An O atom (bonded to 2 In and 2 Ga; 3.05 Å from the defect) at interstitial H (charge +1; as a hydroxyl; nearest metals Ga at 2.5 Å, Ga at 2.5 Å, Ga at 2.7 Å, Ga at 3.3 Å and Ga at 3.5 Å) in amorphous indium-gallium oxide (1:2 In:Ga) was studied in r²SCAN (remark: not checked against measurements; a learned potential made the glass; without the cell's charged background, about 0.2 eV higher per unit of positive charge; with the core hole its sign may differ), where its initial-state ΔBE(O 1s) vs. the O mean in the defect-free film equals 0.06 eV and its initial-state contribution to the O 1s binding energy shift, referenced to the same atom with no defect present equals 0.19 eV.